MN12-SX gives a neutral Te vacancy (5-fold site) in Pb1 Te4 Y2 (space group P-1, no. 2) (35-atom host supercell) a theoretical widest gap near the Fermi level of 0.957 eV.